Computed values

NaAlSnPbO6 (space group R3, No. 146)
functional: LDA
remark: doubtful: it includes the strain energy of another functional's geometry
formation energy referenced to the R3 phases of NaAlPb2O6 and NaAlSn2O6: -6.948 meV/atom